Computed values

With r2SCAN+rVV10, we obtain for the band of the bend of NH bonded to two Si (the lower in wavenumber of 2 such; one mode per cell) at the reacting site before the step N-HfCl(NH2)2* + NH3 → N-Hf(NH2)3* + HCl (earlier: HfCl4 binds at N-H and loses Cl as HCl, then NH3 replaces the grafted group's Cl with NH2, releasing HCl (twice)) on β-Si3N4(0001) with 6.0 NH2 and 6.0 NH per nm² (1.5 nm² cell) (remark: less sure, as it couples to atoms that were held) a share of the named motion in the band of 46 %.

With HSE06 hybrid DFT, we obtain for nickel replacing lanthanum in hexagonal La2O3 (M_tot = 2 μ_B at q = -1, M_tot = 1 μ_B at q = -2, metastable state at q = -1) (remark: it has rearranged away from the named sites) a transition level above valence band (-1/-2) of 3.27 eV and a transition level below conduction band (-1/-2) of 1.97 eV.

With r2SCAN+rVV10, we obtain for a GaInS2Se monolayer of the α-In2Se3 structure type, stacked S-Ga-Se-In-S upward from the bottom (fixed-cell uniform reversal beginning at 4-fold metal down, 6-fold up, s measured as path length over all atoms, polar form with bottom 4-fold metal) (remark: not checked against measurements) an energy relative to the start at s = 0.34 Å of 9.7 meV per 5-atom cell, an energy relative to the start at s = 0.68 Å of 34.2 meV per 5-atom cell, an energy relative to the start at s = 1.02 Å of 68.2 meV per 5-atom cell, an energy relative to the start at s = 1.36 Å of 107.8 meV per 5-atom cell, an energy relative to the start at s = 1.71 Å of 153.5 meV per 5-atom cell and an energy relative to the start at s = 2.04 Å of 207.5 meV per 5-atom cell.

Calculations on a 5-atom Fe cluster on α-cristobalite SiO2(101) with 4.9 single silanols per nm² (unreacted with the surface) with GGA-PBEsol (remark: the same calculation in r2SCAN+rVV10 missed its lab check; may include a change of the surface itself; rests on an intact structure that is metastable against reacting with the surface; the flat form may be barely stable, or a saddle; the flat form isn't level) yield an energy of the heaped or upright form less the flat-lying form of -1.74 eV.

Calculations on carbon replacing oxygen complexed with strontium replacing zirconium in monoclinic ZrO2 (charge -1, spin 1/2, on the O site with 3 Zr at a mean 2.09 Å, about C1 symmetry, nucleus: O with 3 Zr at 2.07 to 2.10 Å, 2.76 Å from the atom with the most spin) with PBEsol on HSE06 geometries yield an isotropic ¹⁷O hyperfine coupling a of -12.6 MHz, an axial ¹⁷O hyperfine coupling b (A∥ = a + 2b) of -4.91 MHz and a net spin on the atom (in its Voronoi cell) of 0.035 electrons.

With r2SCAN meta-GGA, we obtain for a threefold-coordinated Si atom (O_3≡Si•) near the interface of SiO2 on Si(001) (model 3) (3.6 Å into the amorphous SiO2 from interface 2, total charge 0, reaction: Si-H + H2O → Si-OH + H2) (remark: one path at one site in one model; only H's modes are counted; not checked against measurements) a zero-point correction to the forward barrier (with hydrogen) of -0.149 eV, a zero-point correction to the forward barrier (with deuterium) of -0.106 eV, a zero-point correction to the reverse barrier (with hydrogen) of 0.044 eV, a zero-point correction to the reverse barrier (with deuterium) of 0.031 eV, a zero-point correction to the reaction energy (with hydrogen) of -0.193 eV and a zero-point correction to the reaction energy (with deuterium) of -0.137 eV.

With HISS, we obtain for the F_O defect in a-In-Zn-O (In/Zn = 1/5) (Fermi level at the conduction-band minimum, relative to ½F2 and ½O2) (remark: a learned potential made the glass; not checked against measurements) a standard deviation over sites of the formation energy (charge +1) of 0.47 eV.

With r2SCAN ΔSCF on r2SCAN+rVV10 geometries, we obtain for a surface N atom (bonded to 3 Ti, and to Ti of the adsorbate; 0.1 Å above the adsorbate-free surface's top heavy atom) beside the adsorbed product of the step N-H* + Ti(OiPr)4 → N-Ti(OiPr)3* + iPrOH on fully NH-covered TiN(111), with NH on the N sites that continue the bulk lattice (θ = 1.08 nm⁻²) (remark: its lab check passed, but had no case like this; an idealized termination; the product may have lower forms; the hole is probably overscreened in this small cell) a core-level N 1s binding energy (from the Fermi level, calibrated to one measured line) of 396.26 eV, a core-level N 1s binding-energy shift (relative to the substrate's own line) of -0.96 eV and a final-state (screening) part of the N 1s shift (relative to the substrate's own line) of 0.17 eV.

With r2SCAN meta-GGA, we obtain for scandium replacing silicon in zinc-blende SiC (minimum-energy configuration at every charge state) (remark: not checked against measurements) an isotropic principal value of the elastic dipole (positive if it expands the crystal) (charge -1, Fermi level at the valence band top) of 14.1 eV.

Calculations on the gas-phase dissociative electron attachment e⁻ + RhCp(CO)(thf) → RhCp(thf)⁻ (as loosely held pieces) + CO (thf: tetrahydrofuran) with ωB97M-V//ωB97X-D3(BJ) (remark: not checked against measurements; a ground state's spin is unsure) yield a thermochemical threshold energy at 0 K of 1.91 eV.

With HSE06 (relaxed in HSE06), we obtain for O at an interstitial site in amorphous In-Ga oxide (In:Ga = 3:1 at. ratio) (where the defect of charge 0 is a peroxide species, first O coordinated to Ga at 2.07 Å and In at 2.25 and 2.61 Å, second to In at 2.05 and 2.19 Å) (remark: a learned potential made the glass; not checked against measurements, and a related check on crystals missed; one site in one model; includes a lasting rearrangement of the glass; a lower form of another sort isn't counted) a transition level below conduction band (-1/-2) of 0.83 eV and a transition level above valence band (-1/-2) of 1.50 eV.

Calculations on an In atom (bonded to 5 O; 3.10 Å from the defect) at an O vacancy (charge +2; the missing O was bonded to 2 In, 1 Ga and 1 Zn; nearest metals Zn at 2.3 Å, In at 2.5 Å, In at 2.7 Å, Ga at 2.9 Å and In at 3.1 Å) in amorphous phase of In-Ga-Zn-O with 3:1:1 cation stoichiometry with HSE06 on r2SCAN geometries (remark: such values missed their lab check, which had only other elements; a learned potential made the glass) yield a quadrupole coupling C_Q of ¹¹⁵In of 256 MHz.